{"compound": "Li6NI2Br", "space_group": "I4/m", "method": "HSE06", "calculated direct gap E_g^dir [eV]": 3.67}
{"compound": "scheelite-type BaWO4", "space_group": "I41/a", "method": "HSE06", "calculated direct gap E_g^dir [eV]": 6.39, "calculated energy gap including spin-orbit interaction [eV]": 6.29}
{"compound": "lithium molybdate", "space_group": "I-42m", "method": "r2SCAN", "calculated direct gap E_g^dir [eV]": 4.86}
{"compound": "(H3O)AlF4", "space_group": "P21", "method": "HSE06", "calculated direct gap E_g^dir [eV]": 9.53}
{"compound": "Tl2PtF6", "space_group": "P-3m1", "method": "HSE06", "calculated direct gap E_g^dir [eV]": 4.12}
{"compound": "RbAu2Br6Cl", "space_group": "P-1", "method": "HSE06", "calculated direct gap E_g^dir [eV]": 1.71}
{"compound": "Sn2(BF4)F3", "space_group": "P1", "method": "r2SCAN+rVV10", "calculated direct gap E_g^dir [eV]": 4.52}
{"compound": "Sr2GeS4", "space_group": "P2_1", "method": "HSE06", "calculated direct gap E_g^dir [eV]": 3.72}
{"compound": "calcium carbonate", "space_group": "P321", "method": "r2SCAN", "calculated direct gap E_g^dir [eV]": 6.01}
{"compound": "AgLaSe2", "space_group": "P21/c", "method": "HSE06", "calculated direct gap E_g^dir [eV]": 1.81}
{"compound": "CuTe2Cl", "space_group": "P21", "method": "HSE06", "calculated direct gap E_g^dir [eV]": 1.77}
{"compound": "Na2Y2CdTe5", "space_group": "P3m1", "method": "HSE06", "calculated direct gap E_g^dir [eV]": 2.48}